{"compound": "Th7N8", "space_group": "Fm-3m", "method": "r2SCAN meta-GGA", "computed band gap [eV]": 0.00}